Computed values

Compound & Case & Functional & H-Br bond distance (bond that forms during the reaction) [angstrom] & MBO(H–Br) for the bond formed during the reaction \\
\hline
pre-reaction complex of the gas-phase protolysis BBr3 + PH3 → BBr2PH2 + HBr & singlet & ωB97X-D3(BJ) & 3.45 & 0.00 \\